formula, case, theory, CQ(¹⁴N) [MHz], net spin within the atom's Voronoi cell [electrons]
β-Si3N4, "complex of an O interstitial defect and a Si vacancy, charge +3, spin 1/2, about C1 symmetry, nucleus: N with 1 O at 1.41 Å and 2 Si at 1.72 to 1.74 Å, 2.26 Å from the atom with the most spin", r2SCAN on HSE06 geometries, 7.90, 0.015